{"compound": "adsorption system of XeF2 on hydroxylated Al2O3(0001) (α phase), 15.3 bridging OH nm^-2", "system": "0.73 intact molecules per nm²", "method": "r2SCAN+rVV10", "shortest donor-H-to-acceptor distance in O-H···F hydrogen bonds from the surface [Å]": 1.97, "largest change in d(Xe–F) from the free to the adsorbed molecule [Å]": 0.050}
{"compound": "interstitial H in a non-crystalline In-Ga-Zn mixed oxide (In:Ga:Zn = 4:2:3 by moles of metal)", "system": "avg. over sites", "method": "DD-PBE0", "remark": "a learned potential made the glass; not checked against measurements; some of its traps are shallow in r2SCAN, and may ionise in a larger cell", "(1+/1-) defect level below the bottom of the conduction band [eV]": -0.43, "energy separation E_C − E_T for the +1/-1 transition, each charge state having made any downhill hop [eV]": -0.45}
{"compound": "SiOCH model surface of methylated a-SiO2 (2.8 Si-CH3/nm², 1.4 OH/nm²)", "system": "B2H6 adsorbed, surface cell area 1.45 nm²", "method": "transition-state theory on ωB97M-V//r2SCAN+rVV10", "remark": "not checked against measurements; one patch of a glass that a learned potential made; the slab may have a lower form", "Arrhenius activation energy of molecular desorption at 250 °C [eV]": 0.33, "log10[k_des,mol (s⁻¹)] at 150 °C": 10.8, "log10[k_des,mol (s⁻¹)] at 250 °C": 11.6, "log10[k_des,mol (s⁻¹)] at 350 °C": 12.1, "log10[k_des,mol (s⁻¹)] at 450 °C": 12.4}
{"compound": "Mo3Al", "space_group": "Pm-3n", "system": "(110) surface, outer planes as cut: Mo2/Mo2/Mo2/Al2 at depths of 0.0/0.9/1.8/2.6 Å", "method": "rev-vdW-DF2", "remark": "not checked against measurements", "vacuum work function [eV]": 4.20}
{"compound": "gas-phase reaction WCl5 + Si(NH2)(OSiH3)3 → W(NH2)Cl4 + SiCl(OSiH3)3", "system": "second reactant: a molecular model of an amino group on oxide; surface modeled: silicon oxynitride", "method": "ωB97X-D3(BJ)", "r(W–Cl) of the reacting bond in the first reactant [Å]": 2.30, "W–Cl Mayer bond order in the first reactant (reacting bond)": 1.10, "W partial charge in the first reactant (Hirshfeld scheme) [e]": 0.51, "Si–N interatomic distance for the bond undergoing reaction in the second reactant [Å]": 1.70, "Mayer bond order of the reacting Si-N bond in the second reactant": 1.31, "reaction-site Si charge in the second reactant from Hirshfeld population analysis [e]": 0.58}
{"compound": "AsO2 + Cl channel of gas-phase AsO2Cl dissociation", "method": "ωB97M-V//ωB97X-D3(BJ)", "remark": "not checked against measurements", "dissociation energy at 0 K [eV]": 2.59}
{"compound": "the reaction SiH2Cl* → SiHCl* + H* on Si-terminated C49-TiSi2(021) (axes a < c < b)", "method": "rev-vdW-DF2", "remark": "not checked against measurements", "Δ_rE for separately adsorbed species [eV]": -0.15}
{"compound": "clean wurtzite ZnO(10-10) surface", "system": "reaction Zn* + 2 HCl(g) + PMe3(g) → Zn vacancy holding 2 H + ZnCl2(PMe3)(g) at a top Zn atom (originally bonded to 3 O), 1.34 nm² supercell", "method": "RPBE//r2SCAN+rVV10", "remark": "not checked against measurements", "overall reaction energy per atom removed [eV]": -2.34}